Calculated properties

1. bare W(110) versus amorphous SiO2 with 4.1 OH per nm², initial uptake of HfCl4 after the inhibitor pyrrole (100 Pa; a full layer wherever it stays), precursor at 10 Pa: transition-state theory on rev-vdW-DF2//r2SCAN+rVV10 (no better than guessing on published processes) (remark: this method missed its lab check on sticking probabilities; first steps on ideal surfaces, not a film's selectivity; one patch of a glass that a learned potential made; the slab has a lower form; this approach missed its lab check on selectivity; uptake on SiO2 is rough; uptake on W(110) may be too low) lg of the substrate-to-substrate uptake rate ratio, W(110) divided by SiO2, T = 150 °C -13.7, lg of the substrate-to-substrate uptake rate ratio, W(110) divided by SiO2, T = 250 °C -11.7, lg of the substrate-to-substrate uptake rate ratio, W(110) divided by SiO2, T = 350 °C -10.0
2. Ru(0001) (clean surface), reaction RuO4 → RuO3* + O* at a full inhibitor layer of butyl(dimethylamino)dimethylsilane (bound by SiMe2(nBu)(NMe2) → SiC8H20N* + ½ H2; 1.9 per nm²), less one molecule per cell,, 1.57 nm² cell, gas at 10 Pa: transition-state theory on rev-vdW-DF2//r2SCAN+rVV10 (remark: not checked against measurements; an unconfirmed saddle; its electronic state is in doubt; with estimated vibrations) log10 of the net rate per site in s⁻¹ at 150 °C, for this reaction in the absence of competing ones 4.3, log10 of the net rate per site in s⁻¹ at 250 °C, for this reaction in the absence of competing ones 4.3, log10 of the net rate per site in s⁻¹ at 350 °C, for this reaction in the absence of competing ones 4.2